Calculated properties

formula & symmetry & method & result \\
\hline
Fe13Ge3 & Pm-3m & r2SCAN & average phonon frequency of the Fe atoms 210 cm⁻¹; average phonon frequency of the Ge atoms 161 cm⁻¹ \\
Y$_2$RhSi$_2$ & C2/m & r2SCAN & average phonon frequency of the Y atoms 146 cm⁻¹; average phonon frequency of the Rh atoms 145 cm⁻¹; average phonon frequency of the Si atoms 277 cm⁻¹ \\
Mn$_3$TiO$_8$ & P6$_3$mc & r2SCAN+U & average phonon frequency of the Mn atoms 340 cm⁻¹; average phonon frequency of the Ti atoms 293 cm⁻¹; average phonon frequency of the O atoms 484 cm⁻¹ \\
gillardite (Cu$_3$Ni(OH)$_6$Cl$_2$) & - & r2SCAN+U & average phonon frequency of the Cu atoms 195 cm⁻¹; average phonon frequency of the Ni atoms 221 cm⁻¹; average phonon frequency of the O atoms 465 cm⁻¹; average phonon frequency of the H atoms 1663 cm⁻¹; average phonon frequency of the Cl atoms 150 cm⁻¹ \\
α-zinc borate phosphate & - & r2SCAN & average phonon frequency of the Zn atoms 177 cm⁻¹; average phonon frequency of the B atoms 893 cm⁻¹; average phonon frequency of the P atoms 647 cm⁻¹; average phonon frequency of the O atoms 511 cm⁻¹ \\
BaSrCuO3 & C2/m & r2SCAN & average phonon frequency of the Ba atoms 111 cm⁻¹; average phonon frequency of the Sr atoms 145 cm⁻¹; average phonon frequency of the Cu atoms 213 cm⁻¹; average phonon frequency of the O atoms 334 cm⁻¹ \\
CaNiAl9 & P63/mmc & r2SCAN & average phonon frequency of the Ca atoms 115 cm⁻¹; average phonon frequency of the Ni atoms 203 cm⁻¹; average phonon frequency of the Al atoms 242 cm⁻¹ \\
BaFe(SO4)2 & P-1 & r2SCAN+U & average phonon frequency of the Ba atoms 91 cm⁻¹; average phonon frequency of the Fe atoms 198 cm⁻¹; average phonon frequency of the S atoms 686 cm⁻¹; average phonon frequency of the O atoms 501 cm⁻¹ \\
LaTeO$_4$F & C2/m & r2SCAN & average phonon frequency of the La atoms 136 cm⁻¹; average phonon frequency of the Te atoms 232 cm⁻¹; average phonon frequency of the O atoms 395 cm⁻¹; average phonon frequency of the F atoms 237 cm⁻¹ \\
Co$_3$(C$_2$O$_4$)(SeO$_3$)$_2$ & C2/m & r2SCAN+U & average phonon frequency of the Co atoms 200 cm⁻¹; average phonon frequency of the C atoms 957 cm⁻¹; average phonon frequency of the Se atoms 257 cm⁻¹; average phonon frequency of the O atoms 474 cm⁻¹ \\
Si$_2$Se & Cmcm & r2SCAN+rVV10 & mean vibrational frequency 274 cm⁻¹; Θ$_D$ from the first moment of the phonon DOS 526 K; maximum phonon gap 0 cm⁻¹; zero-point vibrational energy (ZPVE) 51.0 meV per atom; specific heat c$_v$ at 298 K 0.465 kJ/(kg K) \\
Rb$_2$PtAs$_2$ & Cmcm & r2SCAN+rVV10 & average phonon frequency of the Rb atoms 73 cm⁻¹; average phonon frequency of the Pt atoms 86 cm⁻¹; average phonon frequency of the As atoms 150 cm⁻¹ \\
CsFe3(SeO3)2F6 & P-3m1 & r2SCAN+U & average phonon frequency of the Cs atoms 55 cm⁻¹; average phonon frequency of the Fe atoms 270 cm⁻¹; average phonon frequency of the Se atoms 252 cm⁻¹; average phonon frequency of the O atoms 443 cm⁻¹; average phonon frequency of the F atoms 272 cm⁻¹ \\
SrBe$_2$N$_2$ & I4/mcm & r2SCAN & average phonon frequency of the Sr atoms 139 cm⁻¹; average phonon frequency of the Be atoms 689 cm⁻¹; average phonon frequency of the N atoms 515 cm⁻¹ \\
CdZnGe$_2$P$_4$ & I$\bar{4}$ & r2SCAN & average phonon frequency of the Cd atoms 108 cm⁻¹; average phonon frequency of the Zn atoms 144 cm⁻¹; average phonon frequency of the Ge atoms 194 cm⁻¹; average phonon frequency of the P atoms 305 cm⁻¹ \\
Cr$_4$SnSe$_8$ & R$\bar{3}$m & r2SCAN & average phonon frequency of the Cr atoms 191 cm⁻¹; average phonon frequency of the Sn atoms 87 cm⁻¹; average phonon frequency of the Se atoms 136 cm⁻¹ \\